Simulation summary

CdSnSb<sub>2</sub> (I-42d), H in an interstitial position (H<sub>i</sub>)
functional: the study of a defect (r2SCAN+rVV10, against HSE06's band edges)
defect's formation energy in mid-gap, under the growth that favours it: 1.46 eV

La<sub>4</sub>NiSi<sub>5</sub>O<sub>18</sub> (Pm)
functional: r²SCAN
density: 4.35 g/cm³
cohesive energy: 6.43 eV/atom

TiNb2C3 (Immm), (103) surface
functional: r²SCAN
work function: 3.63 eV

Cd3Zn2TeS4 (Imm2)
functional: r2SCAN+rVV10
density: 5.01 g/cm³
energy above competing phases: 53 meV/atom
cohesive energy: 2.97 eV/atom

Ag4TeSe2 (P1), (11-1) surface
functional: r2SCAN+rVV10
surface energy: 0.52 J/m²

Nb<sub>4</sub>O<sub>5</sub> (P4<sub>2</sub>/nmc), Se in an interstitial position (Se<sub>i</sub>)
functional: r²SCAN
remark: may include the filling of a band, with the framework broken
binding energy of one added Se atom: -2.91 eV

Sb(SO<sub>4</sub>)F<sub>3</sub> (001) surface (P2<sub>1</sub>2<sub>1</sub>2<sub>1</sub>)
functional: r²SCAN
remark: on (001), next to O and Sb
energy of H2's fragments side by side in r2SCAN: -1.01 eV

10H-SiC (P3m1)
functional: r2SCAN+rVV10
energy of formation: -0.32 eV per atom
expt.: SiC (phase not stated): formation enthalpy -65.3 kJ/mol (298 K, marked uncertain)

rhombohedral HoOF
functional: DD-r2SCANH
remark: 4f levels left out
excess of the least direct gap over the band gap by DD-r2SCANH: 0.00 eV

rhombohedral Bi<sub>2</sub>Te<sub>3</sub> (R-3m)
functional: r2SCAN, of the electrons alone, at long wavelengths
birefringence: 1.066
refractive index: 4.784
expt.: refractive index 9 (at 15000 nm)

Td-WTe<sub>2</sub>
functional: r2SCAN+D4
energy of formation: -0.12 eV per atom
expt.: formation enthalpy -38 kJ/mol (single crystal, 298.15 K, fluorine combustion calorimetry)

tetragonal ErCu2Ge2 (I4/mmm)
functional: r²SCAN
shear modulus: 61 GPa
Young's modulus: 155 GPa